Computed values

Calculations on CsAuMnTe2 in Cmme (lattice fixed to that of CsAuHgTe2) with PBEsol+DMFT yield a largest lasting moment of a d shell in the paramagnet of 4.830 μB and a largest instantaneous moment of a d shell of 4.848 μB.
Calculations on CaMn2NP in Cmcm with PBEsol+DMFT yield a largest lasting moment of a d shell in the paramagnet of 1.081 μB, a largest instantaneous moment of a d shell of 2.232 μB and a mass enhancement of the quasiparticles of 2.365.
Calculations on TaFeIr2 in I-4m2 with PBEsol+DMFT (remark: not the ground state) yield a largest lasting moment of a d shell in the paramagnet of 1.504 μB, a largest instantaneous moment of a d shell of 2.252 μB and a mass enhancement of the quasiparticles of 2.302.
With PBEsol+DMFT, we obtain for CaMnRhP2 in I-4m2 (-0.5% [100] uniaxial strain) a largest lasting moment of a d shell in the paramagnet of 0.441 μB, a largest instantaneous moment of a d shell of 1.971 μB and a mass enhancement of the quasiparticles of 1.357.
With PBEsol+DMFT, we obtain for Hf3Ru2Cu in P4/mmm a largest lasting moment of a d shell in the paramagnet of 0.000 μB, a largest instantaneous moment of a d shell of 1.460 μB and a mass enhancement of the quasiparticles of 1.023.
With PBEsol+DMFT, we obtain for RhF3 in R-3c a largest lasting moment of a d shell in the paramagnet of 0.009 μB and a largest instantaneous moment of a d shell of 0.814 μB.
Calculations on K2MoBr6 in R-3 with PBEsol+DMFT yield a largest lasting moment of a d shell in the paramagnet of 1.889 μB, a largest instantaneous moment of a d shell of 2.347 μB and a mass enhancement of the quasiparticles of 3.146.
Calculations on HfTi3P4 in Pm-3m with PBEsol+DMFT yield a largest lasting moment of a d shell in the paramagnet of 0.168 μB, a largest instantaneous moment of a d shell of 1.608 μB and a mass enhancement of the quasiparticles of 1.180.